First-principles data

HSE06 on r2SCAN geometries predicts that a Zn atom (neighbours O at 1.94 and 1.96 Å; H at 1.75 Å; nearest metal Ga at 2.56 Å; 1.34 Å from the defect) at an O vacancy holding one H (charge -1; as H on metal; the missing O was bonded to 1 Ga and 2 Zn; nearest metals Zn at 1.3 Å, Zn at 1.6 Å, Ga at 1.7 Å, In at 3.1 Å and Zn at 3.5 Å) in low-density amorphous InGaZnO<sub>4</sub> (5.24 g/cm³) (remark: such values missed their lab check; a learned potential made the glass; metals trap two of the electrons, and in HSE06 such forms are almost never as stable as charge +1) has a ⁶⁷Zn NMR quadrupolar coupling parameter C_Q of 23.8 MHz and a quadrupolar asymmetry of 0.30.
r2SCAN+rVV10 gives one He atom in normal-density SiO<sub>2</sub> continuous random network generated by bond switching (bottleneck geometry for a single cell: centre to nearest atom of the empty glass 2.44 Å, ring composition 7 Si and 7 O, shortest guest–glass separation He···O 2.47 Å) (remark: this method missed its lab check on average over such films; the glass is a bond-switching model) a permeation activation energy E<sub>P</sub> (maximum along the most favorable pathway through the glass, measured from the free gas) of 0.08 eV, an overall diffusion barrier along the optimal minimum-energy path (MEP) through the glass, referenced to the lowest-energy site of 0.13 eV and a ZPE correction to the activation energy of permeation of 0.04 eV.